Calculated properties

* niningerite (magnesium monosulfide): LDA Poisson's ratio (Hill) 0.216, longitudinal acoustic velocity (polycrystalline average) 7.620 km s⁻¹, polycrystalline shear wave velocity 4.587 km s⁻¹, Debye temperature from elastic constants 588.9 K